Computed values

Crystal	Symmetry	System	experiment	Method	Remark	Result
monoclinic Bi2 Sb1 Sc1 Se6	Cm, No. 8	-	-	PET-MAD-S 1.6+D3(BJ) (machine-learned potential)	-	lowest optical phonon frequency at Γ (imaginary shown as negative) 44.87 cm-1
Hf3ZrO	P1	-	-	MS0	-	density of states N(E) averaged over approximately EF ± 0.4 eV 0.593 states/eV per atom
Ba2Au3Cu	Fmmm	neutral Ba vacancy (next to 10 Au and 2 Cu), 36-atom cell, from the pure elements	-	GGA-PBEsol	-	defect formation energy 3.27 eV
orthorhombic Ge1 S1 Se3 Zr1	Cmc21, No. 36	yttrium substituting for zirconium (Y_{Zr}), substituted fraction x = 1/6	-	TM	doubtful: it includes the strain energy of another functional's geometry	substitution energy E_sub 0.10 eV
cubic Fe1 Pd1 Rh1 Zn1	F-43m, No. 216	neutral zinc vacancy (V_{Zn}), 32 atoms/cell	-	r²SCAN	-	mean outward NN displacement Δr around the defect -0.054 Å; maximum displacement of a host atom from its unrelaxed position 0.061 Å
tetragonal ordered Cd0.8Zn0.2Te	I-4m2, No. 119	neutral zinc on the cadmium site (Zn_{Cd}) (site 1 of 2), 30-atom simulation cell, with respect to the elemental phases	-	r²SCAN	-	defect formation energy 0.04 eV
monoclinic Ni1 Pt2 Ru3	Cm, No. 8	-	-	GGA-PBEsol	-	density of states N(E) averaged over approximately EF ± 0.2 eV 1.204 states/eV per atom; Hill-averaged shear modulus GH 123.1 GPa; modulus of elasticity (Hill average) 325.0 GPa; Poisson's ratio (Hill) 0.320; longitudinal sound speed in the polycrystalline material 5.495 km s⁻¹; polycrystalline shear wave velocity 2.825 km s⁻¹
Cr4Ga	I4/m	-	-	r²SCAN	-	cell length a 6.392 Å; c-axis length 2.887 Å; density 7.820 g/cm3; average distance from each atom to its closest neighbor 2.449 Å; mean separation ⟨d⟩ between gallium and its 14 closest neighbors 2.666 Å
In2S2Se	-	neutral S vacancy in a sheet, 35-atom cell	-	DFT-LDA	-	calculated max. energy gap near EF 0.659 eV; calculated energy separation between the highest filled and lowest empty states 0.000 eV
monoclinic Li6 S2 Se1	C2/m, No. 12	-	-	HSE	-	calculated max. energy gap near EF 4.069 eV; calculated energy separation between the highest filled and lowest empty states 4.069 eV
Co2Al	Cmmm	(100) surface, 8.0 Å film	-	GGA-PBEsol	-	electron work function 4.96 eV
monoclinic O5 V2	C2/m, No. 12	sheet, layer count 1	O5 V2 (Pmmn): electron affinity 6.46 eV	optB86b-vdW	-	electron affinity χ 6.84 eV
orthorhombic Ba1 Cl2 Eu1 H2	Imma, No. 74	-	-	vdW-DF2	-	V/N 22.4 A^3/atom
SiGeC4N8	P-43m	-	-	HSE	-	V/N 21.9 A^3/atom
WAlGe	I4mm	-	-	HSE	-	calculated electronic band gap 0.00 eV
orthorhombic Se1 Sn1 Te1	Pnma, No. 62	bismuth substituting for tin (Bi_{Sn}), substituted fraction x = 1/8	-	r²SCAN	-	density of states N(E) averaged over approximately EF ± 0.4 eV 0.246 states/eV per atom